[PBE] HfTa2NbC4 (Cmmm, No. 65), +3% strain along the [100] axis, no transverse cell relaxation: mean nearest-neighbor separation = 2.255 Å, minimum distance from Hf to its nearest neighbors = 2.275 Å, distance from hafnium to the furthest atom in its first coordination sphere = 2.309 Å
[r2SCAN] InGa2Sb3 (P3m1, No. 156), under 1.5 GPa: lattice parameter along the a axis = 4.392 Å, unit-cell parameter c = 10.80 Å, mass per unit volume = 5.701 g/cm³, mean nearest-neighbor separation = 2.658 Å
[revPBE] rock-salt LuS (Fm-3m, No. 225): mean density of states in a window of roughly ±0.2 eV centred on EF = 0.410 states/eV per atom, average Fermi velocity = 9.521 10⁵ m/s
[PBE] rhombohedral CsGeBr3 (R3m), +1% biaxial strain in the (0001) plane: volume per atom = 39.2 Å³/atom
[r2SCAN] Hf3CN2 (P2/m, No. 10), biaxially strained by +2% in the (100) plane: distance from hafnium to the furthest atom in its first coordination sphere = 2.332 Å, out-of-plane strain ε⊥ for the (100) orientation = -1.069 %
[rSCAN] GeSe, 2D sheet (remark: doubtful: it relaxed to a cell whose proportions differ from the given one's by over 8%): ionisation energy = 5.15 eV
[r2SCAN] ordered SnZr0.5Ti0.5O3 (Pmm2, No. 25), uniaxially strained by +3% along [010] (remark: doubtful): average electron effective mass = 1.51 m_e
[HSEsol] BAs, sheet: calculated band-gap energy = 1.16 eV
[optB88-vdW] RuMoN2 (R-3m, No. 166): mean density of states in a window of roughly ±0.2 eV centred on EF = 0.797 states/eV per atom, average Fermi velocity = 4.027 10⁵ m/s
[vdW-DF2] Al3P3N8 (P-6, No. 174), under 15 GPa: calculated minimum direct band gap = 0.685 eV
[Stillinger-Weber (force field)] HgZn5Te6 (Cm, No. 8), biaxially strained by -1% in the (100) plane: energy difference ΔE with respect to the unstrained lattice = 1.554 meV/atom, average in-plane stress (tensile positive) = -0.863 GPa
[r2SCAN] Ba2ZrPbO6 (P4/mmm): polycrystalline shear modulus in the Voigt-Reuss-Hill approximation = 87.51 GPa, VRH Young's modulus = 219.4 GPa, C11 = 290.3 GPa, C12 = 76.38 GPa, C13 = 77.37 GPa
[PET-OMat-S (machine-learned potential)] AuCuBr2 (P3m1): formation energy from the elements = -0.15 eV per atom
[PBE+U] KAgTa2O6 (R32, No. 155) (remark: doubtful): harmonic average of the effective mass of holes over crystal directions = 2.175 m_e
[TPSS] Ga2AlAs3 (I-4m2, No. 119), +3% strain along the [110] axis, no transverse cell relaxation: calculated minimum direct band gap = 0.655 eV
[GW (G0W0 from PBE)] CaFCl (P4/nmm, No. 129): calculated band-gap energy = 8.84 eV
[RPBE] Ag2Bi (R-3m, No. 166) (remark: doubtful: it includes the strain energy of another functional's geometry): formation energy from the elements = 0.22 eV per atom
[SevenNet-0 (machine-learned potential)] CuInF4 (R-3m): lowest zone-center optical phonon frequency (negative if imaginary) = 52.17 cm^-1
[HSE06] rutile (TiO2), biaxially strained by +1.5% in the (100) plane: calculated minimum direct band gap = 3.326 eV; vs lab value: unstrained TiO2 (rutile, P42/mnm): smallest direct gap = 3.2 eV
[PBE] Ba2TiRuO6 (Amm2, No. 38) (remark: doubtful): magnetic moment = 0.07 μ_B/atom
[PBEsol] Cd4S2TeSe (P-4m2): volume per atom = 27.8 Å³/atom
[PBEsol] Pb2TiNbO6 (P4/mmm, No. 123): mean density of states in a window of roughly ±0.2 eV centred on EF = 0.243 states/eV per atom
[PBE] ordered In0.5Ga0.5Se, 2D sheet, biaxial strain ε∥ = +1.5% (remark: doubtful): CBM depth below vacuum = 4.79 eV
[PBE+D3(BJ)] W4S7Se (P3m1), -1% biaxial strain in the (0001) plane: lattice parameter along the a axis = 3.137 Å, unit-cell parameter c = 24.51 Å, mass per unit volume = 8.257 g/cm³, mean nearest-neighbor separation = 2.413 Å, minimum distance from W to its nearest neighbors = 2.397 Å, distance from tungsten to the furthest atom in its first coordination sphere = 2.520 Å